C₁₂N₂F₁₀ (C2/c)
functional: r2SCAN+rVV10
formation energy: -0.68 eV per atom

NiPuF6 (R-3)
functional: r2SCAN+U
formation energy: -3.24 eV per atom

magnesium platinum phosphide (MgPt₅P) (P4/mmm)
functional: r2SCAN meta-GGA
formation energy: -0.64 eV per atom

C₄H₆ClN₃Zn (P2₁/c)
functional: r2SCAN+rVV10
formation energy: -0.29 eV per atom

Hf2Zn2Ga (C2/m)
functional: r2SCAN meta-GGA
formation energy: -0.35 eV per atom

SrGeV2O8 (P-3)
functional: r2SCAN meta-GGA
formation energy: -2.55 eV per atom

Sc4Rh3 (R-3m)
functional: r2SCAN meta-GGA
formation energy: -0.89 eV per atom

C₁₆H₈Br₂O₄ (C2/c)
functional: r2SCAN+rVV10
formation energy: -0.06 eV per atom

Ba-Pd-Pt compound Ba₈Pd₂Pt₃ (C2/m)
functional: r2SCAN meta-GGA
formation energy: -0.64 eV per atom

rubidium copper mercury chloride (Rb₂CuHgCl₆) (I4/mmm)
functional: r2SCAN+U+rVV10
formation energy: -1.39 eV per atom

barium erbium neptunium oxide (Ba₃ErNp₂O₉) (Cm)
functional: r2SCAN meta-GGA
formation energy: -3.45 eV per atom

yttrium bismuth sulfide (YBiS) (P4/nmm)
functional: r2SCAN+rVV10
formation energy: -1.48 eV per atom

CuTl₂I₂Cl₂ (I4/mmm)
functional: r2SCAN+rVV10
formation energy: -0.76 eV per atom

rubidium uranium plutonium oxide (Rb₂UPuO₆) (Fm3̄m)
functional: r2SCAN meta-GGA
formation energy: -3.01 eV per atom

C12H13NO5 (P-1)
functional: r2SCAN+rVV10
formation energy: -0.39 eV per atom

Sc-Ni-Al compound Sc₂Ni₂Al (Immm)
functional: r2SCAN meta-GGA
formation energy: -0.59 eV per atom